Task: estimate the r²SCAN+rVV10 result for TaN(101̄0) [P6̄2m] on BaZnO₂(0001) [P3₁21] (remark: this method failed a lab check: work of separation).
Answer: work of separation per unit area 3.43 J/m2

Task: estimate the r²SCAN+rVV10 result for CdTe(100) [F4̄3m] on ZrO₂(111̄) [P2₁/c].
Answer: work of separation per unit area 0.452 J/m2, minimum atom–atom distance between film and substrate 2.32 Å and interface dipole 0.684 eV

Task: estimate the r²SCAN+rVV10 result for K(110) [Im3̄m] on MoS₂(0001) [P6₃/mmc] (remark: this method failed a lab check: work of separation).
Answer: work of separation per unit area 0.683 J/m2

Q: What does r²SCAN+rVV10 give for Ge₂Sb₂Te₅(0001) [P3̄m1] on Si(110) [Fd3̄m], lattice match 2?
A: The work of separation per unit area is 0.985 J/m2, the minimum atom–atom distance between film and substrate is 2.52 Å and the interface dipole is 0.137 eV.

Q: What does r²SCAN+rVV10 give for ScNi₂(111) [Fd3̄m] on MoS₂(0001) [P6₃/mmc] (remark: this method failed a lab check: work of separation)?
A: The work of separation per unit area is 1.56 J/m2.

Task: estimate the r²SCAN+rVV10 with HSE06 band edges result for Fm-3m Au(100) on Imma Zn2SnO4(001) [spinel (100)], fit 2 (remark: this method failed a lab check: a barrier's change between two metals on one substrate).
Answer: Schottky barrier to the conduction band 0.645 eV and Schottky barrier to the valence band 2.17 eV

Task: estimate the a learned potential, on a structure that it relaxed and DFT didn't result for Hf₃SiC₂ (space group P6₃/mmc) (partner: Cu(001)).
Answer: MLIP work of adhesion W_ad with Cu(001) (MLIP-relaxed structure, no DFT relaxation) 3.77 J/m2 and wetting ratio with Cu(001) from a machine-learned potential (structure relaxed with that potential, not with DFT) 0.992

Task: estimate the HSE06+SOC result for the GaSb0.75As0.25–GaSb0.9375As0.0625 heterointerface grown on GaSb0.9375As0.0625(001).
Answer: conduction band offset ΔE_c (positive if lower in the first layer) 0.198 eV, valence band offset ΔE_v (positive if lower in the second layer) -0.0272 eV, theoretical bandgap of the first layer 0.390 eV and theoretical bandgap of the second layer 0.561 eV

Q: What does r²SCAN+rVV10 give for InP(100) [F4̄3m] on Te(101̄0) [P3₁21]?
A: The work of separation per unit area is 1.18 J/m2, the minimum atom–atom distance between film and substrate is 2.49 Å and the interface dipole is 0.581 eV.

Task: estimate the r²SCAN+rVV10 result for Pt(100) [Fm3̄m] on HoS(100) [Fm3̄m].
Answer: work of separation per unit area 4.09 J/m2, minimum atom–atom distance between film and substrate 2.90 Å and ΔΦ (film relative to the substrate) 3.39 eV

Q: What does r²SCAN give for Fe5CoGa2 (space group Pbam)?
A: The formation enthalpy is -0.13 eV/atom.

Task: estimate the r²SCAN+rVV10 with HSE06 band edges result for CaMg₂Bi₂(101̄1) [P3̄m1] grown on Te(101̄0) [P3₁21].
Answer: valence band offset ΔE_v (positive if lower in the substrate) 0.480 eV and conduction band offset ΔE_c (positive if lower in the substrate) 0.638 eV

Q: What does r²SCAN+rVV10 give for Zr₅Si₃(0001) [P6₃/mcm] on Mg(0001) [P6₃/mmc]?
A: The work of separation per unit area is 2.05 J/m2, the minimum atom–atom distance between film and substrate is 2.75 Å and the ΔΦ (film relative to the substrate) is -1.01 eV.

Q: What does r²SCAN+rVV10 give for HfSe₂(0001) [P3̄m1] on SnO₂(100) [P4₂/mnm]?
A: The work of separation per unit area is 0.305 J/m2, the minimum atom–atom distance between film and substrate is 3.12 Å and the interface dipole is -0.550 eV.

Q: What does r²SCAN+rVV10 give for Pmc21 InGaN2(100) [wurtzite (11-20)] on Pm-3m KTaO3(110), fit 2?
A: The work of separation per unit area is 1.26 J/m2, the minimum atom–atom distance between film and substrate is 1.87 Å and the interface dipole is 1.01 eV.

Task: estimate the r²SCAN+rVV10 result for Zr₂Ni(101) [I4/mcm] on K₃OI(100) [Pm3̄m] (remark: this method failed a lab check: work of separation).
Answer: work of separation per unit area 1.96 J/m2

Task: estimate the r²SCAN+rVV10 with HSE06 band edges result for AgGaS₂(101) [I4̄2d] grown on TlInSe₂(211) [I4/mcm].
Answer: valence band offset ΔE_v (positive if lower in the substrate) -1.11 eV and conduction band offset ΔE_c (positive if lower in the substrate) 0.216 eV

Q: What does r²SCAN give for Zr₂Ni₂Si₃ (space group Cmcm)?
A: The first-stage gravimetric Cu uptake capacity is 12.4 %.

Task: estimate the r²SCAN+rVV10 with HSE06 band edges result for Pnma Ca2Ge(001) on Fm-3m KI(100).
Answer: valence band offset ΔE_v (positive if lower in the substrate) 4.06 eV and conduction band offset ΔE_c (positive if lower in the substrate) 0.0428 eV

Task: estimate the r²SCAN+rVV10 result for Pm-3m LaPd3(110) on P-6m2 WC(10-10).
Answer: work of separation per unit area 3.67 J/m2, minimum atom–atom distance between film and substrate 1.97 Å and ΔΦ (film relative to the substrate) -1.22 eV

Q: What does r²SCAN+rVV10 with HSE06 band edges give for the W(110)/ScPO₄(100) interface?
A: The Schottky barrier to the conduction band is 2.07 eV.

Task: estimate the r²SCAN+rVV10 with HSE06 band edges result for HfO₂(100) [Pca2₁] grown on ZrO₂(001) [P4₂/nmc].
Answer: valence band offset ΔE_v (positive if lower in the substrate) 0.246 eV and conduction band offset ΔE_c (positive if lower in the substrate) 0.594 eV

Task: estimate the r²SCAN+rVV10 with HSE06 band edges result for a Ti(0001) [P6₃/mmc]/La₂O₃(0001) [P3̄m1] stack (remark: this method failed a lab check: a barrier's change between two metals on one substrate).
Answer: Schottky barrier to the conduction band 0.901 eV and Schottky barrier to the valence band 4.37 eV

Q: What does r²SCAN+rVV10 with HSE06 band edges give for the ML GeSe/Rh(111) interface (remark: the sheet didn't stay whole; this method failed a lab check: a barrier's change between two contacts, against spectra)?
A: The Schottky barrier to the conduction band is 0.790 eV and the Schottky barrier to the valence band is 1.08 eV.

Task: estimate the r²SCAN+rVV10 with HSE06 band edges result for LaCrO₃(110) [Pnma] grown on MoSe₂(0001) [P6₃/mmc].
Answer: valence band offset ΔE_v (positive if lower in the substrate) -0.768 eV and conduction band offset ΔE_c (positive if lower in the substrate) 2.24 eV

Q: What does r²SCAN+rVV10 with HSE06 band edges give for monolayer HfSeS stacked on monolayer W₀.₅Mo₀.₅S₂ (remark: this method failed a lab check: barrier for holes)?
A: The valence band offset ΔE_v (positive if lower in the top layer) is 0.0598 eV.

Q: What does r²SCAN+rVV10 give for V₂O₅(001) [P2₁/m] on InSb(110) [F4̄3m]?
A: The work of separation per unit area is 0.726 J/m2, the minimum atom–atom distance between film and substrate is 2.07 Å and the interface dipole is 2.59 eV.

Q: What does r²SCAN+rVV10 with HSE06 band edges give for the Ag(111)/BaO-terminated BaZrO₃(001) interface?
A: The Schottky barrier to the conduction band is 2.53 eV.

Q: What does r²SCAN+rVV10 give for ScPt(110) [Pm3̄m] on Pd₄S(100) [P4̄2₁c]?
A: The work of separation per unit area is 3.58 J/m2, the minimum atom–atom distance between film and substrate is 2.49 Å and the ΔΦ (film relative to the substrate) is -1.16 eV.

Q: What does r²SCAN give for LaTiGe₃ (space group P6₃/mmc)?
A: The theoretical bandgap energy is 0.00 eV.

Task: estimate the r²SCAN+rVV10 result for La(111) [Fm3̄m] on Tm(0001) [P6₃/mmc].
Answer: work of separation per unit area 2.07 J/m2, minimum atom–atom distance between film and substrate 3.23 Å and ΔΦ (film relative to the substrate) -0.0548 eV

Q: What does r²SCAN, without spin-orbit coupling, averaged at 300 K, over all directions give for CdIn₂GeN₄ (space group I4̄2m)?
A: The average hole effective mass is 0.94 m₀.